compound; symmetry; case; theory; adsorption energy of intact H₂O from a machine-learned potential, with geometries optimized by the same potential [eV]
monoclinic Zr₆C₅O; C2/m, #12; (131) surface; PET-MAD; -0.81
hexagonal Cu₂ZrSn; P6₃/mmc, #194; (112̄0) surface; PET-MAD; -1.06